Computed values

We ran r2SCAN+rVV10 on the (010) surface of ZnTiO3 (Cmc21) (20.5 Å film) and found that its CBM depth below vacuum is 3.8 eV.
When a (100) slab of ZrSnO₄ (I4̄m2) (film thickness 7.9 Å) is calculated with LDA, the CBM depth below vacuum is 4.4 eV.
When a (001) slab of BaTiO₃ (C2/m) (film thickness 6.0 Å) is calculated with HSE06, the CBM depth below vacuum is 1.6 eV. Measurements on BaTiO3 (phase not stated) find an electron affinity of 3.82 eV (conduction band minimum relative to vacuum).
When an atomically thin sheet of WMoO₆ (Pm) (number of layers: 2) is calculated with LAK (remark: doubtful), the CBM depth below vacuum is 8.2 eV.